Computed values

intermetallic ScHfCoZn(110) surface (#99), t_film = 4.5 Å by PBEsol+DMFT -> largest lasting moment of a d shell in the paramagnet 0.125 μB, largest instantaneous moment of a d shell 1.448 μB, mass enhancement of the quasiparticles 1.091